Within HSE06, the lithium niobium bismuth oxide Li2NbBiO6 (space group R3) (biaxial ε_∥ = +2%, (0001) plane) is found to have a computed E_g of 0.32 eV. An atomically thin sheet of ZrVS2Se2 was studied in PBE, where its net magnetic moment μ equals 0.18 Bohr magnetons per atom. Within GW (G0W0@PBEsol), rhombohedral TiBaO3 (space group R3m) (biaxially strained by +2% in the (0001) plane, cell otherwise fixed) is found to have a computed E_g of 4.48 eV. In experiments on unstrained TiBaO3 (tetragonal perovskite), the band gap is 3.2 eV (approximate value). Within LAK, ordered CdS0.5Se0.5 (space group P-4m2) is found to have a cell volume per atom of 28.4 Å³ per atom. ordered HfS0.5Se1.5 (space group P3m1) was studied in PBE+D3(BJ) (remark: without LO-TO splitting), where its highest-frequency Γ mode without LO–TO splitting equals 303 cm-1. Within LDA, CoNiO2 (space group R-3m) (-0.75% uniaxial strain along [0001]) is found to have a density of states within about 0.2 eV of the Fermi energy of 0.670 states/eV per atom, an average v_F of 1.384 10⁵ m/s, a spin polarization near E_F of -92.81 % and a largest atomic spin magnetic moment of 2.220 μ_B. the cesium lanthanum sulfide CsLaS2 (space group R-3m) (biaxial ε_∥ = +1%, (0001) plane) was studied in PBEsol, where its lowest optical phonon frequency at Γ (imaginary shown as negative) equals 54.79 cm-1. the gold copper germanide AuCu3Ge4 (space group P2/m) (uniaxial strain ∥ [100]: +3%) was studied in PBEsol, where its maximum distance from Ge to its first-shell neighbors equals 2.658 Å and its mean transverse normal strain equals -0.865 %. ordered Mg0.125Zn0.875O (space group P3m1) was studied in r2SCAN, where its computed E_g equals 1.41 eV. TaC (space group F-43m) was studied in r2SCAN, where its density of states within about 0.2 eV of the Fermi energy equals 0.320 states/eV per atom and its average v_F equals 7.605 10⁵ m/s. ordered Ge1.5Si1.5N4 (space group R-3m) was studied in PBE+D3(BJ), where its computed E_g^dir equals 2.770 eV. Within LDA, intermetallic Pt3NiAl4 (space group R3) is found to have a cell volume per atom of 13.7 Å³ per atom. In4ClSe2S (space group Cm) was studied in MACE-MPA-0 (machine-learned potential), where its lowest optical phonon frequency at Γ (imaginary shown as negative) equals -59.78 cm-1. tetragonal HfO2 was studied in HSE06, where its computed E_g equals 6.37 eV. Measurements on HfO2 (phase not stated) find a band gap of 5.8 eV. An atomically thin sheet of HfSiTe (both in-plane lattice constants changed by +1%) was studied in r2SCAN, where its electron work function equals 4.78 eV. Within PBEsol, zinc-blende CdS (space group F-43m) is found to have an aggregate shear-wave velocity V_S of 1.905 km/s and a θ_D^el of 219.6 K. In experiments on CdS (P63mc), the transverse speed of sound is 1.79 km/s. In experiments on CdS (wurtzite, P63mc), the Debye temperature is 219 K (0 K).